First-principles data

1. NbCoSi [Pnma], r2SCAN structure, axes b < a < c: r2SCAN+SOC average Fermi velocity 2.38 ×10⁵ m/s
2. CsCl-type LuPd [Pm-3m], r2SCAN structure: r2SCAN meta-GGA average Fermi velocity 8.76 ×10⁵ m/s
3. Hf5Ge3 [P63/mcm], r2SCAN structure: LAK average Fermi velocity 4.61 ×10⁵ m/s
4. CaRhSn2 [Cmcm], r2SCAN structure, axes a < c < b: r2SCAN+SOC average Fermi velocity 6.66 ×10⁵ m/s
5. face-centered cubic Tl, r2SCAN structure: r2SCAN+SOC (remark: the lattice has imaginary phonons at 295 K in one or more functionals) average Fermi velocity 12.6 ×10⁵ m/s
6. CoB [Pnma], r2SCAN structure, axes b < c < a: r2SCAN meta-GGA (remark: it has a gap, or nearly one, in some functional, so may be no metal) average Fermi velocity 1.43 ×10⁵ m/s
7. NaHg2 [P6/mmm], r2SCAN structure: r2SCAN meta-GGA (remark: the lattice has imaginary phonons at 295 K in one or more functionals) average Fermi velocity 11.4 ×10⁵ m/s
8. BaZn2 [C2/c], r2SCAN structure, axes c < b < a: DFT (PBEsol) (remark: in the main functional it relaxed into a higher symmetry) average Fermi velocity 5.17 ×10⁵ m/s